DFT results

Li5SbO5 (space group C2/m) by HSE → formation energy -1.97 eV per atom
InSH (space group Pm), +1% uniaxial strain along [001] by DFT-LDA → computed smallest direct gap 1.492 eV
potassium lanthanum ruthenium oxide (KLaRu2O6) (space group C2/m) by HSE → largest spin moment on one atom 1.374 μB
molybdenum aluminum silicide (Mo6AlSi) (space group P4/mmm) by PET-OMAD-S (machine-learned potential) → formation energy 0.05 eV per atom
GeSi2C3 (space group P3m1) by rev-vdW-DF2 → volume 11.7 Å³ per atom
chromium molybdenum manganese oxide (Cr2MoMnO8) (space group Cm) by PBEsol+DMFT → largest lasting moment of a d shell in the paramagnet 2.943 μB, largest instantaneous moment of a d shell 3.108 μB
Co2Ru4Ni6Cu3 intermetallic (space group C2/m), -1.5% uniaxial strain along [010] by HSE12 → density of states within about 0.4 eV of the Fermi level 0.350 states/eV per atom, spin polarisation near the Fermi level 2.69 %, largest spin moment on one atom 2.416 μB
H4MnAs3NS6 (space group R3), +2.25% biaxial strain in the (0001) plane, other dimensions held by r²SCAN → largest spin moment on one atom 4.466 μB, energy relative to the unstrained cell 3.939 meV/atom, mean in-plane stress, positive in tension 1.437 GPa
MgSc2Ir intermetallic (space group P4/mmm) by DFT-LDA → density of states within about 0.2 eV of the Fermi level 0.616 states/eV per atom, mean Fermi velocity 3.968 10⁵ m/s
C14H12N2S4 (space group P-1), at 2 GPa by evGW0@r2SCAN → computed band gap 2.50 eV
Cu3AsS2Se2 (space group Fmm2), +1.6% biaxial strain in the (100) plane by DFT-LDA → density of states within about 0.2 eV of the Fermi level 0.305 states/eV per atom
AgCNS (space group C2/c) by MS0 → computed smallest direct gap 2.873 eV
Au2SiSe2S (space group Cmc2_1) by HSE (remark: doubtful: it relaxed to a cell whose proportions differ from the given one's by over 8%) → volume 29.1 Å³ per atom
TaVSi6C8 (space group Pm), +1.5% uniaxial strain along [100] by r²SCAN → density of states within about 0.4 eV of the Fermi level 0.191 states/eV per atom, spin polarisation near the Fermi level 2.85 %, largest spin moment on one atom 0.790 μB, energy relative to the unstrained cell 3.150 meV/atom, uniaxial stress, positive in tension 6.136 GPa
calcium cobalt oxide (Ca3CoO) (space group Pm-3m) by GGA-PBEsol → computed band gap 0.00 eV
uranium tin oxide (USnO4) (space group I4_1/amd) by HSE → computed smallest direct gap 1.111 eV, hole mass (harmonic mean over directions) 0.559 m_e